the gas-phase protolysis MoO2Br2 + HN(CH3)2 → MoO2(N(CH3)2)Br + HBr | PBE0-D3(BJ)//ωB97X-D3(BJ) (remark: the same calculation in ωB97M-V missed its lab check on activation energies) | activation enthalpy at 298 K (from separated reactants, singlet path): 25.9 kJ/mol